DFT results

monoclinic Cu2HgGeSe3S [No. 8]
functional: HSE06 hybrid DFT
calculated lowest direct bandgap: 0.62 eV
calculated band gap with SOC: 0.58 eV
calculated minimum vertical band gap in the presence of SOC: 0.58 eV

orthorhombic Sc3RuPt2Ge3 [No. 38]
functional: r2SCAN meta-GGA
scandium 3d occupation number per atom: 1.9
normalized first moment of the occupied Sc 3d projected density of states about EF: -2.36 eV
ruthenium 4d occupation number per atom: 7.5
normalized first moment of the occupied Ru 4d projected density of states about EF: -2.38 eV
platinum 5d occupation number per atom: 8.9
normalized first moment of the occupied Pt 5d projected density of states about EF: -4.06 eV

monoclinic La8Ge3Sb3 [No. 5]
functional: r²SCAN+rVV10
plasma frequency: 1.67 eV
root-mean-square Fermi velocity: 1.88 ×10⁵ m/s
figure of merit ρ0λ: 36.3 ×10⁻¹⁶ Ω m²
lowest free-carrier plasma energy: 1.28 eV
largest principal plasma frequency: 2.00 eV
ρ × λ (best axis): 26.5 ×10⁻¹⁶ Ω m²

rhombohedral ordered Ba0.5Sr0.5Se0.5S0.5 [No. 160]
functional: r²SCAN+rVV10
enthalpy of formation: -2.41 eV/atom